r2SCAN predicts that MnGe2O6 (P42/mnm) has a shear modulus of 144 GPa and a Young's modulus of 364 GPa. r2SCAN gives Rb2Ba22Si8O39 (P4/m) a bulk modulus of 74 GPa. r2SCAN gives YGe3 (P63/mcm) a shear modulus of 30 GPa and a Young's modulus of 75 GPa. the study of doping limits (r2SCAN+rVV10, against HSE06's band edges) gives ordered WSe0.5S1.5 (Cmce) a n-type doping limit below the conduction-band bottom of -1.00 eV. r2SCAN+rVV10 predicts that the (10-10) surface of BaScSi3 (P6/mmm) has a surface energy of 0.77 J/m². r2SCAN+rVV10 gives Gd4Bi2O (Pmmn) a formation energy of -1.48 eV per atom. r2SCAN predicts that Th5N6F2 (R-3m) has a formation energy of -2.43 eV per atom. r2SCAN gives NbCoRu (P63/mmc) a density of 10.24 g/cm³, an energy above competing phases of 36 meV/atom, a cohesive energy of 5.99 eV/atom and a states at Fermi level of 0.58 per eV per atom. r2SCAN predicts that WC (P63/mmc) has a magnetic moment of 0.00 μB per atom. HSE06+D3 gives Li2Cd2S3 (R-3m) a calculated least direct gap of 3.06 eV, a calculated band gap with spin-orbit coupling of 2.87 eV, a density of 4.64 g/cm³ and an energy above competing phases of 33 meV/atom. r2SCAN gives Ba2YCu4O8 (Cmmm) a magnetic moment of 0.00 μB per atom. PET-MAD corrected by r2SCAN, by classical dynamics predicts that Sr2PbO4 (Pbam) (element: O, temperature: 1200, vacancies: 2) has a log ionic conductivity of O (or its upper limit) at 1200 K with 2% of its sites empty of -1.54 log₁₀ of S/cm and an activation energy of O's diffusion with 2% of its sites empty, in dynamics under a potential corrected by DFT of 0.82 eV. r2SCAN predicts that a (010) slab of TiRu3O8 (Immm) has an adsorption energy of H2O by r2SCAN of -1.28 eV, an adsorption energy of NH3 by r2SCAN of -1.82 eV and an adsorption energy of H2O less that of NH3 by r2SCAN of 0.55 eV. r2SCAN predicts that the (111) surface of Li6O2Te (Fd-3m) has a surface energy of 0.62 J/m². r2SCAN+rVV10 predicts that Mg3Ge2Se2 (R-3m) has a magnetic moment of 0.00 μB per atom. r2SCAN gives KV3S6 (P-62m) a calculated band gap of 0.23 eV. the study of a defect (r2SCAN, against HSE06's band edges) predicts that interstitial Na in scheelite-type HfSiO4 has a defect's formation energy in mid-gap, under the growth that favours it of 4.13 eV and a mid-gap cost of interstitial Na from its element of 2.95 eV. HSE06 gives WSi2N4 (R3m) a calculated band gap of 2.61 eV. HSE06 gives AgAu2Sc3O6 (Cmcm) a calculated least direct gap of 3.38 eV, a calculated band gap with spin-orbit coupling of 2.97 eV, a density of 7.33 g/cm³ and an energy above competing phases of -1 meV/atom. r2SCAN+U predicts that Mg5Zn2NiO8 (P4/mmm) has a magnetic moment of 0.00 μB per atom. r2SCAN+rVV10, against HSE06's band edges predicts that a P atom occupying a S lattice site in Li2ZnGaAlS5 (C222) has a defect's deepest level, from the nearer band edge of 1.78 eV, a defect's donor level, below the conduction-band bottom of 2.79 eV, a defect's acceptor level, above the valence-band top of 1.78 eV, a defect's classical barrier to capture of 1.13 eV and a peak energy of the acceptor's emission of 1.66 eV. evGW0 from r2SCAN predicts that InAl3P4 (I-42m) has a least direct gap by evGW0 of 2.77 eV. r2SCAN+rVV10 gives ordered Ga0.8Al0.2N (I-4) a formation energy of -0.90 eV per atom. r2SCAN gives NaTi3O2N2 (R-3m) a formation energy of -2.34 eV per atom.